Calculated properties

With HSE, we obtain for Ba15Zr4Ti12GeO48 (R3m) (no spin) a heat of formation of -3.2 eV per atom.
Calculations on intermetallic Cs3In2Bi2 (Immm) with r2SCAN+rVV10 yield an atomic volume of 47 Å³ per atom.
With r²SCAN, we obtain for the (041) face of tantalum gallium nitride Ta4Ga2N (Pbam) an E_surf of 2.4 J/m².
With r²SCAN, we obtain for intermetallic YPaRh2 (P2_1/m) a surface energy of the most stable facet and termination of 1.16 J/m² and a Φ (lowest-energy face, lowest-energy termination) of 3.14 eV.
Calculations on N in an interstitial position (N_{i}) in mercury cadmium oxide HgCd5O6 (C2/m) with r²SCAN yield a binding energy of an extra nitrogen atom to the host lattice of -3.40 eV, a ΔV on adding one N atom of 19.6 Å3 and a total magnetic moment of the cell with one extra N atom relative to the pristine cell of 1.04 Bohr magnetons.
With r²SCAN, we obtain for the (113) surface of SrPbBr2F2 (P4mm) an E_surf of 0.3 J/m².
With r²SCAN, we obtain for intermetallic Sc12ZrAl3 (P-6m2) a heat of formation of -0.2 eV per atom.
With r²SCAN, we obtain for Ga2MgSiN4 (Pmn2_1) a heat of formation of -1.0 eV per atom.
Calculations on GdBiS3 (R3c) with HSE yield a calculated min. direct gap of 2.41 eV.
Calculations on the calcium lutetium oxide CaLu2O4 (Pnma) with r²SCAN yield a static k value of 27.
With r²SCAN, we obtain for the terbium iron silicide TbFeSi (P4/nmm) a B_0 of 93 GPa.
With r2SCAN+U, we obtain for Co in an interstitial position (Co_{i}) in barium iron oxide Ba2Fe6O11 (Pnnm) a binding energy of an extra cobalt atom to the host lattice of -1.77 eV, a ΔV on adding one Co atom of 14.3 Å3 and a total magnetic moment of the cell with one extra Co atom relative to the pristine cell of 3 Bohr magnetons.
With r2SCAN+rVV10, we obtain for hexagonal GaYO3 (P6_3cm) a magnetization M of 0.0 μB/atom.
With r²SCAN, we obtain for intermetallic TaMo4 (I4/m) a magnetization M of 0.0 μB/atom.
With HSE06 with spin-orbit coupling where it matters, at 300 K, we obtain for Ag2GeS3 (Cmc2_1) a hole density-of-states effective mass (HSE06) of 1.78 mₑ.
With r²SCAN, we obtain for the thorium cobalt germanide ThCo2Ge2 (I4/mmm) a highest magnetic moment on any atom of 1.00 Bohr magnetons, a magnetic polarization J of 0.25 T, a Fermi-level spin polarization magnitude of 7 % and an energy gain of the FM state over the most stable alternative spin configuration of 8 meV per magnetic atom.